Simulation summary

- bare (0001)-oriented ruthenium surface, C atom (in C5H5; bonded to H and 2 C, and to 2 Ru of the surface) of the adsorbed product of the step RuCp2 → Ru(C5H5)* + C5H5*, areal coverage of 0.99 per square nanometer: RPBE ΔSCF on r2SCAN+rVV10 geometries (remark: not checked against measurements; the product may have lower forms) core-level C 1s binding-energy shift (relative to C bonded to H, 2 C and Ru in gaseous RuCp2, after adding the adsorbate-free surface's work function) -0.66 eV
- bare, unpassivated (110) RuAl, C atom (bonded to N and 2 C; C-N 1.37 Å, C-C 1.41 to 1.45 Å) of intact adsorbed benzotriazole, areal coverage of 1.00 per square nanometer: r2SCAN ΔSCF on r2SCAN+rVV10 geometries (remark: not checked against measurements) core-level C 1s binding-energy shift (relative to C bonded to N and 2 C in gaseous benzotriazole, 1.38, 1.40 and 1.41 Å from its heavy neighbours, after adding the adsorbate-free surface's work function) -1.47 eV, initial-state part of the C 1s shift (relative to C bonded to N and 2 C in gaseous benzotriazole, 1.38, 1.40 and 1.41 Å from its heavy neighbours, after adding the adsorbate-free surface's work function) 1.56 eV, final-state (screening) part of the C 1s shift (relative to C bonded to N and 2 C in gaseous benzotriazole, 1.38, 1.40 and 1.41 Å from its heavy neighbours, after adding the adsorbate-free surface's work function) -3.03 eV
- bare Mo(110), C atom (bonded to H and 2 N, and to 2 Mo of the surface) of intact adsorbed 1,2,4-triazole, coverage 0.89 per nm²: RPBE ΔSCF on r2SCAN+rVV10 geometries (remark: not checked against measurements) core-level C 1s binding-energy shift (relative to C bonded to H and 2 N in gaseous triazole, 1.32 and 1.34 Å from its heavy neighbours, after adding the adsorbate-free surface's work function) -2.32 eV
- clean α-Al$_{2}$O$_{3}$(0001), C atom (bonded to 2 H, C and Ga, and to Al of the surface) of intact adsorbed GaEt3, areal coverage of 0.73 per square nanometer: HSE06 ΔSCF on r2SCAN+rVV10 geometries (remark: not checked against measurements; at best metastable, as a reacted form is lower) core-level C 1s binding-energy shift (relative to C bonded to 2 H, C and Ga in gaseous GaEt3) -0.14 eV
- NH$_{2}$/NH-terminated a-Si$_{3}$N$_{4}$ (4.3 NH$_{2}$ nm⁻², 4.3 NH nm⁻²), C atom (bonded to 3 H and C; one of 3 alike) of intact adsorbed GaEt3, areal coverage of 0.86 per square nanometer: r2SCAN ΔSCF on r2SCAN+rVV10 geometries (remark: not checked against measurements; one small patch, and a learned potential made the glass; the surface is metastable, as it has a lower form) core-level C 1s binding-energy shift (relative to C bonded to 3 H and C in gaseous GaEt3) -1.67 eV, initial-state part of the C 1s shift (relative to C bonded to 3 H and C in gaseous GaEt3) -0.75 eV, final-state (screening) part of the C 1s shift (relative to C bonded to 3 H and C in gaseous GaEt3) -0.92 eV
- H-capped Si(110) with H bonded 1:1 to the top-layer Si atoms, C atom (in C5H9O2; bonded to H, O and 2 C) of reacted acetylacetone (enol) (turned into C5H9O2 (with H from the slab, on Si)), areal coverage of 0.80 per square nanometer: r2SCAN ΔSCF on r2SCAN+rVV10 geometries (remark: not checked against measurements; other products may be lower) core-level C 1s binding-energy shift (relative to C bonded to O and 2 C in gaseous Hacac, 1.25, 1.43 and 1.50 Å from its heavy neighbours) -1.75 eV, initial-state part of the C 1s shift (relative to C bonded to O and 2 C in gaseous Hacac, 1.25, 1.43 and 1.50 Å from its heavy neighbours) -0.28 eV, final-state (screening) part of the C 1s shift (relative to C bonded to O and 2 C in gaseous Hacac, 1.25, 1.43 and 1.50 Å from its heavy neighbours) -1.47 eV
- hydroxylated α-cristobalite SiO$_{2}$(101) (single silanols, 4.9 OH/nm²), C atom (in C10H23MoN3; bonded to 3 H and C; one of 6 alike) of the adsorbed product of the step O-Mo(NtBu)2(NMe2)* + O → O-Mo(NtBu)2(NMeCH2)* + OH (earlier: Mo(NtBu)2(NMe2)2 binds at O-H and loses NMe2 as HNMe2), areal coverage of 0.61 per square nanometer: HSE06 ΔSCF on r2SCAN+rVV10 geometries (remark: not checked against measurements; the product may have lower forms) core-level C 1s binding-energy shift (relative to C bonded to 3 H and C in gaseous Mo(NtBu)2(NMe2)2) 0.02 eV
- bare (110)-oriented tungsten surface, C atom (in C8H8O2Ru; bonded to O and Ru, and to 3 W of the surface; one of 2 alike) of reacted tricarbonyl(1,3-cyclohexadiene)ruthenium (split into C8H8O2Ru (on W) and CO (on W)), areal coverage of 0.88 per square nanometer: r2SCAN ΔSCF on r2SCAN+rVV10 geometries (remark: not checked against measurements; other products may be lower) core-level C 1s binding-energy shift (relative to C bonded to O and Ru in gaseous Ru(chd)(CO)3, after adding the adsorbate-free surface's work function) -3.58 eV, initial-state part of the C 1s shift (relative to C bonded to O and Ru in gaseous Ru(chd)(CO)3, after adding the adsorbate-free surface's work function) -0.17 eV, final-state (screening) part of the C 1s shift (relative to C bonded to O and Ru in gaseous Ru(chd)(CO)3, after adding the adsorbate-free surface's work function) -3.41 eV
- bare (111)-oriented copper surface, C atom (bonded to 2 H, N and C) of intact adsorbed BuNH2, areal coverage of 1.14 per square nanometer: r2SCAN ΔSCF on r2SCAN+rVV10 geometries (remark: not checked against measurements; the hole is probably overscreened in this small cell) core-level C 1s binding-energy shift (relative to C bonded to 2 H, N and C in gaseous BuNH2, after adding the adsorbate-free surface's work function) -0.44 eV, final-state (screening) part of the C 1s shift (relative to C bonded to 2 H, N and C in gaseous BuNH2, after adding the adsorbate-free surface's work function) -2.18 eV
- hydroxylated monoclinic HfO2(-111), with 2.3 terminal OH and 2.3 bridging OH per nm², C atom (in C13H17Hf; bonded to 3 C and Hf; one of 2 alike) of the adsorbed product of the step O-H* + Hf(MeCp)2Me(OMe) → O-Hf(MeCp)2Me* + MeOH, coverage 0.76 per nm²: PBEsol ΔSCF on r2SCAN+rVV10 geometries (remark: not checked against measurements; the product may have lower forms) core-level C 1s binding-energy shift (relative to C bonded to 3 C and Hf in gaseous Hf(MeCp)2Me(OMe)) -0.42 eV
- SiO2 on 4H-SiC(11-20), C atom (bonded to 1 C at 1.31 Å and 2 Si at 1.83 to 1.84 Å; bonded to the added C; 6.4 Å into the 4H-SiC from the interface) at interstitial C (charge +1; spin moment 1 μB; 7.3 Å into the 4H-SiC from the interface) in a stack: HSE06 ΔSCF (remark: atoms' shifts narrowly missed their lab check; one small model of the interface; the mean of any spin-split line; includes a move of the unpaired electrons, which photoemission may not show) core-level C 1s binding-energy shift (relative to the same atom without the defect) 1.00 eV
- cubic diamond (carbon), B$_\text{C}$–As$_\text{C}$, charge 0, atom: C with 3 C at 1.51 to 1.54 Å and 1 B at 1.55 Å, 1.5 Å from the defect: r2SCAN ΔSCF (remark: such values missed their lab check) core-level C 1s binding-energy shift (relative to the perfect crystal) -1.14 eV, initial-state part of the C 1s shift (relative to the perfect crystal) -1.17 eV, final-state (screening) part of the C 1s shift (relative to the perfect crystal) 0.03 eV
- pristine C54 TiSi$_{2}$(001), C atom (in CO; bonded to O, and to 2 Si and Ti of the surface) of reacted CoCp(CO)2 (split into C5H5Co (on Si and Ti), CO (on Ti) and CO (on Si and Ti)), areal coverage of 0.64 per square nanometer: RPBE ΔSCF on r2SCAN+rVV10 geometries (remark: not checked against measurements; the thin slab distorts; the surface is metastable, as it has a lower form; other products may be lower) core-level C 1s binding-energy shift (relative to C bonded to O and Co in gaseous CoCp(CO)2, after adding the adsorbate-free surface's work function) -5.04 eV
- hydroxylated bixbyite In2O3(111), with 3.4 bridging OH per nm², C atom (in C6H6N; bonded to N and 2 C) of the adsorbed product of the step OH* + aniline → NHPh* + H2O, coverage 0.56 per nm²: PBEsol ΔSCF on r2SCAN+rVV10 geometries (remark: not checked against measurements; the product may have lower forms) core-level C 1s binding-energy shift (relative to C bonded to N and 2 C in gaseous aniline) -1.42 eV
- 4H-SiC [P63mc], interstitial C next to interstitial C, 4H polytype, charge 0, on the C site with 4 Si at 1.88 to 1.90 Å, atom: C with 1 C at 1.45 Å and 3 Si at 1.82 to 1.86 Å, bonded to the defect's own C: PBEsol ΔSCF on r2SCAN geometries (remark: such values missed their lab check) core-level C 1s binding-energy shift (relative to the same site in the perfect crystal) -0.40 eV, core-level C 1s binding-energy shift (relative to the mean over C's sites in the perfect crystal) -0.42 eV
- clean Si-Co-Si trilayer-terminated CoSi$_{2}$(111), C atom (bonded to H, 2 C and Zr; one of 5 alike) of intact adsorbed ZrCp(NMe2)3, areal coverage of 0.91 per square nanometer: PBEsol ΔSCF on r2SCAN+rVV10 geometries (remark: not checked against measurements; the hole is probably overscreened in this small cell; a charge-transfer final state, so the main line may lie higher) core-level C 1s binding-energy shift (relative to C bonded to H, 2 C and Zr in gaseous ZrCp(NMe2)3, after adding the adsorbate-free surface's work function) 0.42 eV
- pristine am-InGaZnO$_{4}$ surface, C atom (bonded to O and 2 C) of intact adsorbed hexafluoroacetylacetone (enol), areal coverage of 0.86 per square nanometer: r2SCAN ΔSCF on r2SCAN+rVV10 geometries (remark: not checked against measurements; one small patch, and a learned potential made the glass; at best metastable, as a reacted form is lower; a bond of the surface opens) core-level C 1s binding-energy shift (relative to C bonded to O and 2 C in gaseous Hhfac, 1.23, 1.43 and 1.54 Å from its heavy neighbours) -1.67 eV, initial-state part of the C 1s shift (relative to C bonded to O and 2 C in gaseous Hhfac, 1.23, 1.43 and 1.54 Å from its heavy neighbours) -0.43 eV, final-state (screening) part of the C 1s shift (relative to C bonded to O and 2 C in gaseous Hhfac, 1.23, 1.43 and 1.54 Å from its heavy neighbours) -1.24 eV
- Ir(111)-(2×2) with 0.25 ML of O in fcc sites, C atom (in C4H10Al; bonded to 2 H, C and Al, and to Ir of the surface) of reacted AlEt3 (split into C4H10Al (on Ir and O) and C2H5 (on O)), areal coverage of 0.98 per square nanometer: RPBE ΔSCF on r2SCAN+rVV10 geometries (remark: not checked against measurements; other products may be lower) core-level C 1s binding-energy shift (relative to C bonded to 2 H, C and Al in gaseous AlEt3, after adding the adsorbate-free surface's work function) -0.03 eV
- Si$_{0.5}$Ge$_{0.5}$(100)(2×1) surface with one hydrogen atom bonded to each end of every dimer, C atom (in C5H3F6O2; bonded to 3 F and C; one of 2 alike) of reacted hexafluoroacetylacetone (enol) (turned into C5H3F6O2 (with H from the slab, on Si)), areal coverage of 0.82 per square nanometer: HSE06 ΔSCF on r2SCAN+rVV10 geometries (remark: not checked against measurements; one random arrangement of the alloy; other products may be lower) core-level C 1s binding-energy shift (relative to C bonded to 3 F and C in gaseous Hhfac, 1.34, 1.34, 1.34 and 1.52 Å from its heavy neighbours) -2.11 eV
- AlN(0001), with NH2 on three in four of the top Al atoms and NH3 on the rest, C atom (bonded to 3 H and C; one of 2 alike) of intact adsorbed AlMe2(OiPr), coverage 1.00 per nm²: r2SCAN ΔSCF on r2SCAN+rVV10 geometries (remark: not checked against measurements; the slab has an unscreened polarization field) core-level C 1s binding-energy shift (relative to C bonded to 3 H and C in gaseous AlMe2(OiPr)) -1.48 eV, initial-state part of the C 1s shift (relative to C bonded to 3 H and C in gaseous AlMe2(OiPr)) -0.50 eV, final-state (screening) part of the C 1s shift (relative to C bonded to 3 H and C in gaseous AlMe2(OiPr)) -0.98 eV